{"compound": "β-Si3N4(0001) surface terminated with 6.0 F and 6.0 NH per nm²", "system": "etch step (*N)SiF3 + Cl(g) → *N• + SiClF3(g) (Cl• breaking the last Si-N back bond, from the Si side; once the site has reacted with 2 HF), periodic surface cell, 1.50 nm² in area", "method": "transition-state theory on r2SCAN+rVV10", "remark": "this method missed its lab check on barriers; semilocal DFT tends to lower or remove radicals' barriers; without the halogen atom's spin-orbit coupling", "log10(rate/s⁻¹) per free site, from the gas at 1 Torr and 250 °C": 3.7, "log10(rate/s⁻¹) per free site, from the gas at 1 Torr and 600 °C": 3.7}
{"compound": "NbCl5 adsorbed on the Si-terminated NbSi2(10-12) surface pre-covered by 7.8 Cl nm⁻²", "system": "slab area 1.53 × 10⁻¹⁴ cm² per cell", "method": "RPBE//rev-vdW-DF2", "remark": "the same calculation in rev-vdW-DF2 missed its lab check on clean surfaces; the surface itself rearranges; it may split as it lands; the layer has a lower arrangement that the search missed; the clean surface was searched harder than the layer; it binds differently on the clean surface", "ΔE_ads relative to the clean surface (positive = weaker adsorption) [eV]": 1.15}
{"compound": "CaF2", "space_group": "Fm-3m", "system": "O on F's site next to O on F's site, charge 0, D2h symmetry, local vibrational mode: the 2nd highest of 3", "method": "PBEsol at r2SCAN's lattice", "harm. freq. [1/cm]": 498}
{"compound": "the reaction AlH(acac)* → AlH* + acac* on Al-terminated NiAl(100)", "system": "acac: acetylacetonate", "method": "rev-vdW-DF2", "remark": "this method missed its lab check", "transition-state energy relative to the adsorbed reactant [eV]": 0.84}